Formula	System	Functional	Remark	Average interatomic distance in the bonds that stretch [Å]
hydroxylated (101) face of α-cristobalite SiO2 with 4.9 OH nm⁻² present as single silanols	band of the C-H stretch of CH3 bonded to N (the higher in wavenumber of 2 such; 4 modes per cell) at the reacting site after the step O-SiMe3* + Sn(NMe2)4 → O-Sn(NMe2)3* + SiMe3(NMe2) (earlier: SiMe3(NMe2) binds at O-H and loses NMe2 as HNMe2), computational cell 1.6 nm² in area	rev-vdW-DF2	the product may have lower forms	1.106
otherwise hydrogen-terminated Si(110) surface	band of the Si-H stretch of SiH bonded to three Si (one mode per cell) beside the reacting site before the step SnH4(g) → SnH3* + H* (at two bonded surface atoms (bare Si and bare Si)), computational cell 1.3 nm² in area	rev-vdW-DF2	-	1.509